Simulation summary

[r²SCAN] Nb8Al (C2/m): avg. NN distance at the Nb site (14 neighbors) = 3.039 Å